First-principles data

With HSE06, we obtain for C₄HfNbSi₂ in P3m1 (-2.25% biaxial strain in the (0001) plane) a calculated band gap Eg of 0.00 eV.